DFT results

otherwise clean Si(001)-2×1, with one C atom in the nearest like top site that isn't bonded to the site, reaction PH2* → PH* + H* (decomposition of an adsorbed fragment; the group's H moves to a surface Si atom that is two bonds from its site) at the two atoms of one dimer (Si-PH2 and Si-H), 2.36 nm² cell / r²SCAN+rVV10 (remark: not checked against measurements; a bare dimer is flat rather than buckled in some state) / reaction energy: 0.18 eV / reaction energy (to the product, at the best site found): -0.52 eV
organosilicate glass (SiCOH) with one methyl group to three Si (modelled as Si30C10O55H30), reaction Si-CH3 + H2S → Si-SH + CH4 of one molecule with one Si-CH3 bond, at one 1.84 Å bond picked for a low product, with the attacked Si bonded to 3 O and 1 C, and the leaving C to 3 H and 1 Si at angles of 110°, 111° and 112° to the bond / PBE0-D3(BJ) on r²SCAN+rVV10 geometries (remark: the same calculation in r2SCAN+rVV10 missed its lab check on reaction energies; the glass is a bond-switching model) / reaction energy (from the free gas and the empty glass, with the by-product removed to the gas, negative if favourable): -0.70 eV
Rh(CHD)* → Rh* + CHD* step on Rh(100), chd: 1,3-cyclohexadiene / RPBE//rev-vdW-DF2 (remark: this method puts whole depositions too far uphill) / reaction energy (each species adsorbed separately): 0.01 eV
Si(111), with one H on each top Si atom, etch step (*Si)SiBr3 + H(g) → *Si• + SiHBr3(g) (H• breaking the last Si-Si back bond), 1.15 nm² cell / HSE06-D3(BJ)//r²SCAN+rVV10 (remark: not checked against measurements) / reaction energy (from the separated reactants to the separated products): -0.47 eV / reaction energy (from the separated reactants to the adsorbed products, before desorption): -0.99 eV / desorption energy of the gaseous product: 0.52 eV
clean tantalum (110) surface, reaction ZnEt* → Zn* + Et* (further dissociation; following ZnEt2 → ZnEt* + Et*; the grafted Zn is bonded to three Ta of the surface), A = 1.23 nm² per surface cell / r²SCAN+rVV10 (remark: not checked against measurements) / reaction energy: -0.44 eV / reaction energy (to the product, at the best site found): -0.78 eV
cleavage of hydrogen from surface-bound AlH₃, with AlH₂ and H both staying adsorbed, on Ni₂Al₃(10-11) terminated by aluminum / optB88-vdW//rev-vdW-DF2 (remark: this method puts whole depositions too far uphill) / reaction energy (each species adsorbed separately): -0.01 eV
reaction Ti(N(CH3)2)3(Cp)* → Ti(N(CH3)2)2(Cp)* + N(CH3)2* on Si/Ti-terminated C54-TiSi2(131) (axes a < b < c) / rev-vdW-DF2 (remark: this method puts whole depositions too far uphill; an adsorbate's ring lies on the surface, and has nearly left its metal) / reaction energy (each species adsorbed separately): -2.17 eV
reaction Cu(dmap)2* → Cu(CH3N(CH3)CH2CH(CH2)O)(dmap)* + H* on Al-terminated θ-CuAl2(001), dmap: 1-dimethylamino-2-propoxide / r²SCAN+rVV10//rev-vdW-DF2 (remark: this method puts whole depositions too far uphill; a bond is so stretched that an adsorbate may be little more than its pieces) / reaction energy (each species adsorbed separately): 0.71 eV